1. gas-phase reaction BF3 + NH3 → BF2(NH2) + HF: ωB97M(2)//PBE0-D3(BJ) (remark: not checked against measurements; the barrier from the reactants' complex may be much higher) one-step enthalpic barrier at 298 K, measured from the isolated reactants 63.1 kJ/mol
2. gas-phase reaction RhCp(cod) + NH3 → Rh(NH2)(cod) + CpH, cod: 1,5-cyclooctadiene: ωB97M-V//PBE0-D3(BJ) (remark: not checked against measurements; the saddle lies below the separated products; the barrier from the reactants' complex may be much higher) one-step enthalpic barrier at 298 K, measured from the isolated reactants 157.6 kJ/mol, ΔG‡ (298 K, 1 bar), one step, relative to separated reactants 203 kJ/mol, ΔG‡ (500 K, 1 bar), one step, relative to separated reactants 235 kJ/mol, ΔG‡ (700 K, 1 bar), one step, relative to separated reactants 267 kJ/mol
3. the gas-phase reaction Al(OEt)3 + NH3 → Al(NH2)(OEt)2 + EtOH: PBE0-D3(BJ) (remark: not checked against measurements; the saddle lies below the separated products; the reactants first form a complex; the barrier from the reactants' complex may be much higher) one-step enthalpic barrier at 298 K, measured from the isolated reactants -45.5 kJ/mol, ΔS^‡ of the elementary step at 298 K and 1 bar, vs. separated reactants -162 J/(mol K)
4. gas-phase reaction Nb(NtBu)(NMe2)3 → Nb(NtBu)H(NMe2)2 + MeN=CH2: ωB97M(2)//PBE0-D3(BJ) (remark: not checked against measurements; the saddle lies below the separated products) one-step activation enthalpy at 298 K 175.0 kJ/mol
5. the gas-phase reaction HfCp2Cl2 + HOSiH2OSiH2OH → Hf(OSiH2OSiH2OH)Cp2Cl + HCl, second reactant: a molecular model of a pair of neighbouring silanols; surface modeled: silica: PBE0-D3(BJ)//ωB97X-D3(BJ) (remark: not checked against measurements; the saddle lies below the separated products; a proton relay through the neighboring OH wasn't searched, and can be far lower; a lower saddle may exist) singlet TS enthalpy relative to isolated reactants (T = 298 K) -17.0 kJ/mol
6. the gas-phase reaction SbMe3 + H2O → SbMe2(OH) + CH4: PBE0-D3(BJ) (remark: not checked against measurements; the barrier from the reactants' complex may be much higher) one-step enthalpic barrier at 298 K, measured from the isolated reactants 166.7 kJ/mol, ΔS^‡ of the elementary step at 298 K and 1 bar, vs. separated reactants -143 J/(mol K)
7. gas-phase conversion of CuI to Cu(SiH3) via silylation by Si2H6 with release of SiH3I: CCSD(T)//ωB97X-D3(BJ) (remark: not checked against measurements; the saddle lies below the separated products; its basis overbinds saddles with such heavy atoms, so the barrier is probably too low) singlet TS enthalpy relative to isolated reactants (T = 298 K) -16.3 kJ/mol
8. the gas-phase reaction SeI2 + NH3 → SeI(NH2) + HI: ωB97M-V//PBE0-D3(BJ) (remark: not checked against measurements; the barrier from the reactants' complex may be much higher) one-step enthalpic barrier at 298 K, measured from the isolated reactants 67.6 kJ/mol, ΔG‡ (298 K, 1 bar), one step, relative to separated reactants 112 kJ/mol, ΔG‡ (500 K, 1 bar), one step, relative to separated reactants 144 kJ/mol, ΔG‡ (700 K, 1 bar), one step, relative to separated reactants 175 kJ/mol
9. gas-phase reaction Si(CH3)3(NHSi(CH3)3) + HOSiH2OSiH2OH → Si(CH3)3(OSiH2OSiH2OH) + Si(CH3)3(NH2), second reactant: a molecular model of a pair of neighbouring silanols; surface modeled: silica: ωB97M-V//ωB97X-D3(BJ) (remark: not checked against measurements; a proton relay through the neighboring OH wasn't searched, and can be far lower) singlet TS enthalpy relative to isolated reactants (T = 298 K) 49.6 kJ/mol
10. the gas-phase reaction VI4 + H2O → VI3(OH) + HI: ωB97M-V//PBE0-D3(BJ) in PySCF (remark: not checked against measurements; the barrier from the reactants' complex may be much higher) one-step enthalpic barrier at 298 K, measured from the isolated reactants 45.4 kJ/mol
11. gas-phase ligand exchange SiH2I2 + SiH2Cl2 → SiH2ClI + SiH2ClI: r2SCAN-D4//ωB97X-D3(BJ) (remark: not checked against measurements) singlet TS enthalpy relative to isolated reactants (T = 298 K) 140.9 kJ/mol
12. gas-phase reaction HfCl4 + SiH(NH2)3 → HfHCl3 + SiCl(NH2)3, second reactant: a molecular model of a hydride on nitride; surface modeled: silicon nitride: r2SCAN-D4//ωB97X-D3(BJ) (remark: not checked against measurements; the saddle lies below the separated products; another of the model's groups binds in the highest saddle, which may lie too low; a lower saddle may exist) singlet TS enthalpy relative to isolated reactants (T = 298 K) 3.9 kJ/mol
13. gas-phase protolysis CoCp2 + HCl → CoCpCl + CpH: PBE0-D3(BJ)//ωB97X-D3(BJ) (remark: the same calculation in ωB97M-V missed its lab check on activation energies; a lower saddle may exist) ΔH‡(298 K) relative to separated reactants on the doublet surface 91.3 kJ/mol
14. the gas-phase reaction Cr(iPr-amd)3 + H2O → Cr(OH)(iPr-amd)2 + HiPr-amd, iPr-amd: N,N'-diisopropylacetamidinato: ωB97M-V//PBE0-D3(BJ) (remark: not checked against measurements; the saddle lies below the separated products; the barrier from the reactants' complex may be much higher) one-step enthalpic barrier at 298 K, measured from the isolated reactants 60.9 kJ/mol, ΔG‡ (298 K, 1 bar), one step, relative to separated reactants 112 kJ/mol, ΔG‡ (500 K, 1 bar), one step, relative to separated reactants 146 kJ/mol, ΔG‡ (700 K, 1 bar), one step, relative to separated reactants 180 kJ/mol
15. reaction Rh(acac) + HCl → RhH(acac)Cl in the gas phase, acac: acetylacetonate: PBE0-D3(BJ)//ωB97X-D3(BJ) (remark: the same calculation in ωB97M-V missed its lab check on activation energies; a ground state's spin is unsure) activation enthalpy at 298 K relative to the separated reactants on the triplet surface -53.6 kJ/mol
16. the gas-phase protolysis MoH2Cp2 + CH3OH → MoH(CH3O)Cp2 + H2: PW6B95-D3(BJ)//ωB97X-D3(BJ) (remark: the same calculation in ωB97M-V missed its lab check on activation energies) singlet TS enthalpy relative to isolated reactants (T = 298 K) 215.1 kJ/mol